InO₃Sc in #12, +1% biaxial strain in the (010) plane by PET-OMAD-S (machine-learned potential) -> ΔE vs. the undeformed cell 2.151 meV atom⁻¹, mean in-plane normal stress in the tension-positive convention 2.736 GPa
Se₆Sn₂Ti, 2D sheet, +1.5% uniaxial strain along a shortest lattice vector by PET-OMat-S+D3(BJ) (machine-learned potential) -> ΔE vs. the undeformed cell 1.498 meV atom⁻¹, 2D uniaxial stress σ (positive in tension) 0.783 N/m
ScTe in #194, +3% uniaxial strain along [0001], other dimensions held by AM05 -> ΔE vs. the undeformed cell 6.704 meV atom⁻¹, axial stress under uniaxial loading (tensile positive) 2.833 GPa
GeO₆Si₂ in #21, +1% biaxial strain in the (100) plane by PET-OMat-S (machine-learned potential) -> ΔE vs. the undeformed cell 1.550 meV atom⁻¹, mean in-plane normal stress in the tension-positive convention 1.658 GPa
ZrSi5N8 in Pm, +3% biaxial strain in the (010) plane, other dimensions held by GFN1-xTB (tight binding) -> ΔE vs. the undeformed cell 24.03 meV atom⁻¹, mean in-plane normal stress in the tension-positive convention 10.21 GPa
AlGaNP in #8, -3% biaxial strain in the (010) plane by PET-MAD-S 1.6 (machine-learned potential) -> ΔE vs. the undeformed cell 20.72 meV atom⁻¹, mean in-plane normal stress in the tension-positive convention -7.440 GPa
L10 NiPd, +3.6% shear strain between [100] and [001] by MEAM (force field) -> ΔE vs. the undeformed cell 4.903 meV atom⁻¹, shear stress σs 3.327 GPa
AsCaISr in #25, +0.5% biaxial strain in the (001) plane by PET-OMat-S+D3(BJ) (machine-learned potential) -> ΔE vs. the undeformed cell 0.106 meV atom⁻¹, mean in-plane normal stress in the tension-positive convention 0.079 GPa
RuFeTe4 in P2/m, +1% uniaxial strain along [010] by DFT-LDA -> ΔE vs. the undeformed cell 1.149 meV atom⁻¹, axial stress under uniaxial loading (tensile positive) 1.742 GPa
Br₃Cs₂I₃Sn₂ in #47, +1.5% biaxial strain in the (001) plane, other dimensions held by DFT-LDA (remark: doubtful) -> ΔE vs. the undeformed cell 2.992 meV atom⁻¹
ScInN2 in C2/m, +1.5% shear strain between [001] and [010] by SevenNet-0 (machine-learned potential) -> ΔE vs. the undeformed cell 0.754 meV atom⁻¹, shear stress σs 1.314 GPa
Ge₆Si₅Sn in #8, -2.4% uniaxial strain along [100] by GFN1-xTB (tight binding) -> ΔE vs. the undeformed cell 4.757 meV atom⁻¹, axial stress under uniaxial loading (tensile positive) -2.679 GPa
hP12-B₂W, -0.8% biaxial strain in the (10-10) plane by PET-OMat-S (machine-learned potential) -> ΔE vs. the undeformed cell 2.809 meV atom⁻¹, mean in-plane normal stress in the tension-positive convention -6.130 GPa
As₄Ba₃Cd₂ in #12, -3.6% uniaxial strain along [010], other dimensions held by DFT (PBE) -> ΔE vs. the undeformed cell 9.990 meV atom⁻¹, axial stress under uniaxial loading (tensile positive) -2.858 GPa
MnZnO2 in Pmc21, -1% biaxial strain in the (001) plane by PET-OMat-S (machine-learned potential) -> ΔE vs. the undeformed cell 1.300 meV atom⁻¹, mean in-plane normal stress in the tension-positive convention -1.584 GPa
HfO₈Zr₃ in #115, -1.5% biaxial strain in the (001) plane by MACE-MPA-0+D3(BJ) (machine-learned potential) -> ΔE vs. the undeformed cell 8.853 meV atom⁻¹, mean in-plane normal stress in the tension-positive convention -8.442 GPa